First-principles data

r2SCAN run on IrBO3 (R-3c) finished: volume = 9 Å³ per atom
the learned potential PET-MAD, at its own relaxed structure and not DFT's run on Rh2SiTe2 (P-3m1) finished: volume in a learned potential, at its own relaxed structure = 20.98 Å³ per atom, formation energy in a learned potential, at its own relaxed structures = -0.483 eV per atom, energy above rivals in a learned potential, at its own relaxed structures = 133 meV per atom